Computed values

formula; symmetry; system; method; remark; result
gaseous Al(NMe2)2; -; name: bis(dimethylamido)aluminium; binary-encounter-Bethe (BEB) theory on G0W0 levels//ωB97X-D3(BJ); this method missed its lab check; peak value of the total electron ionisation cross-section Q_ion 20.9 Å²
amorphous HfSiO4; -; reaction Si-O + CH3OH → Si-OCH3 + H-O of one molecule with one Si-O bond, at one 1.63 Å bond picked as typical, with the attacked Si bonded to 4 O, and the leaving O to 1 Si and 1 Hf at an angle of 137° to the bond, with the molecule beside it, before it reacts; r2SCAN+rVV10; "a learned potential made the glass; other bonds change too"; "d(Si–O) between the attacked and leaving atoms 1.64 Å; Si–O distance (attacked atom to the molecule's O) 3.41 Å; distance d(O–H) between the molecule's O and the H being transferred 1.03 Å; distance between the leaving O and the transferred H 1.45 Å"
amorphous 2:1:3 indium-gallium-zinc oxide; -; "Zn atom (bonded to 4 O and 1 H; to 4 O without the defect; 1.81 Å from the defect) at two interstitial H from a split H2 (charge 0; as one H on metal and a hydroxyl; the metals nearest to either H are Zn at 1.7 Å, Zn at 1.8 Å, Zn at 2.2 Å, In at 2.6 Å and In at 2.8 Å)"; r2SCAN meta-GGA; "not checked against measurements; a learned potential made the glass; with the core hole its sign may differ"; "ΔEB(Zn 1s, initial state) with respect to the pristine-film Zn average -0.22 eV; Zn 1s binding energy shift in the initial-state approximation, relative to the same atom without the defect -0.06 eV"
2H-MoSe2 (P63/mmc) with Sb on 1% of the Se sites (3.2×10²⁰ cm⁻³); -; bulk layered crystal, periodic array of neutral dopants, at the undoped r2SCAN+rVV10 lattice, no spin-orbit coupling; LAK on r2SCAN+rVV10 geometries; not checked against measurements; hole–dopant scattering potential (rms matrix element × cell volume) for states 0.44 Å⁻¹ apart and 0.25 eV from the band edge 99 eV Å³
amorphous indium-gallium oxide (3:1 In:Ga); -; "O atom (bonded to 4 In; to 3 In and 1 Ga without the defect; 3.02 Å from the defect) at an O vacancy (charge 0; the missing O was bonded to 3 In and 1 Ga; nearest metals In at 1.5 Å, In at 2.4 Å, Ga at 2.5 Å, In at 2.6 Å and In at 2.8 Å)"; r2SCAN meta-GGA; "such values missed their lab check; a learned potential made the glass; it may ionize in a larger cell; includes a lasting rearrangement of the glass; the sign means little, as η is near 1"; "C_Q (e²qQ/h) of ¹⁷O -2.14 MHz; quadrupolar asymmetry parameter ηQ 0.95"
Mn at the (21-31) twin boundary in hcp Ru; -; substituting for Ru, 3.21 solute atoms per nm²; r2SCAN meta-GGA; -; "minimum Mn-Ru internuclear distance 2.37 Å; Bader charge of the Mn solute 0.67 e; segregation-induced normal expansion of the grain boundary, relative to the undecorated boundary -0.05 Å; magnetic moment of the Mn solute 3.09 μB"
α-Ga2O3; R-3c, rhombohedral; Ag interstitial (Ag_i); HSE06 hybrid DFT; -; "closest silver–oxygen distance, charge state +3 2.03 Å; closest silver–oxygen distance, charge state +2 2.10 Å; closest silver–oxygen distance, charge state +1 2.19 Å"
Al; Fm-3m, cubic; silver impurity atom on the (111) facet, unreconstructed stepped (332) slab, type-B close-packed step edge with a triangular microfacet, terraces 13.1 Å across, 8.5 Å of step per Ag atom; DFT (PBEsol); "the same calculation in r2SCAN+rVV10 missed its lab check; sensitive to the k-mesh"; "energy gain on moving from the preferred terrace site to the preferred step site (positive if more stable at the step) 0.25 eV; change in step line energy upon Ag segregation from the terrace to the step edge -29 meV/Å; log10 enrichment factor of the preferred step site over the preferred terrace site from dilute-limit Boltzmann statistics at 25 °C 4.2; log10 enrichment factor of the preferred step site over the preferred terrace site from dilute-limit Boltzmann statistics at 200 °C 2.6; log10 enrichment factor of the preferred step site over the preferred terrace site from dilute-limit Boltzmann statistics at 400 °C 1.9"